Calculated properties

formula & symmetry & expt. & functional & bulk modulus B$_{0}$ [GPa] \\
\hline
ordered Ta$_{0.75}$Nb$_{0.25}$CoP & Pm & - & SevenNet-l3i5 (machine-learned potential) & 242 \\
La$_{2}$NiCuO$_{6}$ & R-3 & - & PET-OMat-S (machine-learned potential) & 144 \\
GaVO4 & C2/m & - & DFT (PBEsol) & 159 \\
Ti$_{4}$CuZn & P4/mmm & - & MACE-MPA-0 (machine-learned potential) & 124 \\
Al$_{2}$B$_{2}$P$_{3}$As & P3m1 & - & PET-MAD-S 1.6 (machine-learned potential) & 102 \\
FrRbK$_{2}$BrCl$_{3}$ & Pm & - & DFT (PBEsol) & 16 \\
SrInGeH & P3m1 & - & DFT (r2SCAN) & 45 \\
LaCu$_{3}$Ge$_{2}$ & P6$_{3}$/mmc & - & DFT (PBEsol) & 108 \\
La$_{3}$Ir$_{2}$PtSn$_{3}$ & P-62m & - & DFT (PBEsol) & 114 \\
Mg$_{3}$RhAg$_{2}$ & P-3m1 & - & MACE-MPA-0 (machine-learned potential) & 73 \\
MnFe5Ni4 & P4/mmm & - & MACE-MPA-0 (machine-learned potential) & 150 \\
Ag$_{4}$CuAl$_{3}$ & P2/m & - & DFT (PBEsol) & 116 \\
Li$_{3}$TeF & Pm-3m & - & DFT (PBEsol) & 43 \\
Ba$_{2}$LaAcO$_{4}$I$_{2}$ & Amm2 & - & DFT (r2SCAN) & 36 \\
InAl6Sb7 & R3m & - & PET-OMAD-S+D3(BJ) (machine-learned potential) & 54 \\
Cu$_{2}$HgSiS$_{4}$ & I-42m & - & PET-OMAD-S (machine-learned potential) & 81 \\
rutile MgF2 & P42/mnm & bulk modulus 101.32 GPa (tetragonal) & GAM & 94 \\
SrPdIn$_{3}$Ga & Cm & - & DFT (PBEsol) & 60 \\
Ta$_{6}$PdPt & Pm-3 & - & MACE-MPA-0 (machine-learned potential) & 258 \\
Ta$_{5}$Mo$_{3}$ & C2/m & - & PET-MAD-S 1.6 (machine-learned potential) & 167 \\
Ti$_{6}$HfCN$_{6}$ & R3m & - & PET-OMat-S (machine-learned potential) & 263 \\
Ge$_{3}$Sn$_{2}$Pb$_{3}$ & Fmm2 & - & SevenNet-l3i5 (machine-learned potential) & 37 \\
HMgOF & Pmn2$_{1}$ & - & SevenNet-0+D3(BJ) (machine-learned potential) & 87 \\
ordered Hg$_{0.4}$Zn$_{0.6}$Se$_{0.2}$Te$_{0.8}$ & R3m & - & PET-MAD-S 1.6 (machine-learned potential) & 45 \\
Al$_{7}$P$_{4}$Sb$_{3}$ & R3 & - & DFT (PBEsol) & 70 \\
La$_{4}$AsPTe$_{2}$ & Pmm2 & - & hybrid DFT (HSE06) & 64 \\
RbNa$_{2}$SbO$_{4}$ & I-42m & - & DFT (PBEsol) & 39 \\
ordered LaGa$_{0.8}$Al$_{0.2}$ & P4/mmm & - & MACE-MPA-0 (machine-learned potential) & 51 \\
K2LiGaP2 & Ibam & - & PET-OMAD-S (machine-learned potential) & 28 \\
KNa2Au3P2 & R-3m & - & DFT (PBEsol) & 36 \\
Zn$_{2}$HfO$_{4}$ & C2/m & - & MACE-MPA-0 (machine-learned potential) & 123 \\
Hf3ZrMn4Rh4Ge4 & P-43m & - & DFT (PBEsol) & 210 \\